Q: What does PBEsol give for baddeleyite-type TiO₂?
A: The conduction-band effective mass is 1.82 m0.
As measured, TiO2 (anatase, I41/amd) has an electron mass of 1 m_e (single crystal).

Task: estimate the LDA result for NaKTaNbO₆ (space group R3).
Answer: conduction-band effective mass 0.55 m0